| crystal | symmetry | method | elastic stiffness constant C11 [GPa] | elastic stiffness constant C12 [GPa] | elastic stiffness constant C13 [GPa] | elastic stiffness constant C33 [GPa] | elastic stiffness constant C44 [GPa] | elastic stiffness constant C66 [GPa] |
|---|---|---|---|---|---|---|---|---|
| tetragonal Rh₃CuIn₂ | #123 | r2SCAN | 236 | 156 | 150 | 264 | 97.4 | 105 |